First-principles data

At the r2SCAN+rVV10 with HSE06 band edges level, rhombohedral CaPdF6(01-12) covered by orthorhombic V3B4(001) (remark: this method failed a lab check: a barrier's change between two metals on one substrate) shows a ΦBn of 0.87 eV and a ΦBp of 3.56 eV.

According to r2SCAN+rVV10 with HSE06 band edges, α-Mg3Sb2(10-11)/cubic ScNiBi(100) has a valence band step from ScNiBi to Mg3Sb2 of -0.68 eV and a conduction band step from ScNiBi to Mg3Sb2 of -0.37 eV.

At the r2SCAN with HSE06 band edges level, β-Ga2O3(100) covered by Mg2La (remark: this method failed its lab check) shows a ΦBn of 0.20 eV and a ΦBp of 3.99 eV.

At the r2SCAN+rVV10 level, the TaN-terminated ε-Fe2N-structured ditantalum nitride (11−21)–rhodium(001) interface (remark: this method failed its lab check) shows an ideal work of separation of 5.63 J/m2, an adhesion work (no more than twice the surface energy of the metal) of 5.63 J/m2 and a wetting angle of 34 °.

According to r2SCAN+rVV10, P63/mmc Ho(10-10) on P-3m1 Ba3MgNb2O9(01-11) has a shortest nearest-neighbor distance across the interface of 2.28 angstrom and an interfacial dipole energy of 0.28 eV.

At the r2SCAN+rVV10 level, the wurtzite-structured beryllium oxide (11−20)–ruthenium(0001) interface shows an interface distance d_int of 2.25 angstrom.

At the DFT (r2SCAN) level, H-terminated diamond(111) covered by titanium monosilicide shows an interfacial energy of 0.95 J/m2.

At the DFT (r2SCAN) level, H-terminated diamond(110) covered by nickel antimonide shows an interfacial energy of -0.28 J/m2.